Calculations on ordered MgSe0.75S0.25 [No. 160] with derived from diffusion Monte Carlo on cohesion (with LDA's fixed nodes) and from the RPA on formation and cohesion (on r2SCAN's orbitals) yield a shortfall of the RPA's cohesive energy of 0.19 eV per atom.
Calculations on platinum(II) oxide (PtO) [No. 62] with r2SCAN yield a density of 14.43 g/cm³ and a cohesive energy of 4.74 eV/atom. Experimentally, PtO (P42/mmc) has a density of 14.1 g/cm³.
With r2SCAN+U, we obtain for tetragonal CuFe2O4 [I41/amd] a shear modulus of 70 GPa and a Young's modulus of 186 GPa. When CuFe2O4 (phase not stated) is measured, the Young's modulus is 150 GPa (298 K, approximate).
With r2SCAN+U, we obtain for lithium iron fluorosulfate (LiFe(SO4)F) [No. 2] a volume of 11 Å³ per atom.